Computed values

bare Cu(111) substrate, ordered monolayer of the thiol C12H26S (R-SH → RS* + ½ H2, R = dodecyl), grafting density 3.64 molecules/nm², 1 per simulation cell; BEEF-vdW on rev-vdW-DF2 geometries (remark: not checked against measurements); work function of the unfunctionalized surface: 4.99 eV